GGA-PBE gives spinel Y2MgSe4 a mass density of 4.31 g/cc, an E_hull (compound itself excluded from the hull) of 10 meV atom⁻¹ and a cohesive energy of 4.63 eV/atom. r2SCAN meta-GGA predicts that SrSiF6 in R-3m has a mass density of 4.10 g/cc, an E_hull (compound itself excluded from the hull) of -106 meV atom⁻¹ and a cohesive energy of 5.28 eV/atom. r2SCAN+rVV10 predicts that CsGeBr3 in Ama2 has a formation energy from the elements of -1.21 eV/atom. GGA-PBE gives SrFe2P2 in I4/mmm, no. 139 a calculated band gap of 0.00 eV. Measurements on SrFe2P2 (I4/mmm) find a band gap of 0 eV (a metal, no gap). r2SCAN meta-GGA predicts that Hg2Pd3NbSe6 in P-3m1, no. 164 has a formation energy from the elements of -0.45 eV/atom. HSEsol predicts that CsCa4P3 in P4/mmm, no. 123 has a calculated smallest valence-to-conduction band separation at the same k-point of 1.42 eV, a mass density of 2.40 g/cc and an E_hull (compound itself excluded from the hull) of 150 meV atom⁻¹. GGA-PBE predicts that DyRhTe in F-43m, no. 216 has a formation energy from the elements of -1.11 eV/atom. r2SCAN meta-GGA gives ScNbFeB2 in Cmmm a mass density of 6.14 g/cc, an E_hull (compound itself excluded from the hull) of 156 meV atom⁻¹, a cohesive energy of 6.01 eV/atom and an electronic DOS g(EF) of 0.37 per eV per atom. GGA-PBE gives half-Heusler HfIrBi in F-43m a mass density of 14.26 g/cc, an E_hull (compound itself excluded from the hull) of 55 meV atom⁻¹, a cohesive energy of 6.00 eV/atom and an electronic DOS g(EF) of 0.02 per eV per atom. r2SCAN+rVV10 predicts that Au2O(PO4) in P-1, no. 2 has a formation energy from the elements of -1.09 eV/atom. GGA-PBE gives Be2B3 in R-3m a magnetization M of 0.00 μB per atom. r2SCAN meta-GGA gives BaPd2Pb2 in C2/m a magnetization M of 0.00 μB per atom.